Computed values

Compound  Symmetry  lab value  Method  Remark  Frequency of the q = 0 transverse optical mode [cm-1]
monoclinic gallium sesquisulfide  -  Ga2S3 (γ, F-43m): zone-centre TO phonon 9.45 THz (298 K, infrared reflectivity)  DFT (PBEsol)  the highest polar mode's  393
PbF2  Fm-3m  zone-centre TO phonon 106 cm⁻¹ (fluorite, 298 K)  HSE06+D3  -  104
rock-salt lanthanum monosulfide  -  -  AM05  -  264
sylvite (potassium chloride)  -  zone-centre TO phonon 146 cm⁻¹  DFT (PBE)  -  126
slaked lime (Ca(OH)$_2$)  P$\bar{3}$m1  -  r2SCAN+rVV10  the highest polar mode's  3790
rock-salt NaCl  Fm-3m  zone-centre TO phonon 164 cm⁻¹ (300 K, reststrahlen frequency)  RPBE  -  130
geikielite (MgTiO3)  R-3  -  r2SCAN+D3  the highest polar mode's  720
pyrochlore Y2Ti2O7  Fd-3m  -  PBE+D3  the highest polar mode's  528
NaCl-type lithium bromide  -  zone-centre TO phonon 170.9 cm⁻¹ (300 K)  BEEF-vdW  -  141
rock-salt PbTe  Fm-3m  zone-centre TO phonon 1 THz, or 33.4 cm⁻¹ (low wavevector limit, neutron diffraction)  LAK  negative for an imaginary frequency, so the structure is unstable in this method  -56.4
B2 thallium(I) bromide  -  zone-centre TO phonon 43 cm⁻¹ (table mostly at 300 K)  rVV10  -  45.0
nickel(II) oxide (NiO)  Fm$\bar{3}$m  zone-centre TO phonon 401 cm⁻¹ (NaCl type)  vdW-DF2  -  305
cubic perovskite rubidium cobalt fluoride  -  -  HSEsol  the highest polar mode's  394
2H-tin(IV) sulfide  -  -  r2SCAN0  the highest polar mode's  359
zinc-blende InAs  F-43m  zone-centre TO phonon 210 cm⁻¹ (infrared reflection band edges)  HSEsol  -  219
sodium nitrite (NaNO$_2$)  Imm2  -  revPBE  the highest polar mode's  1300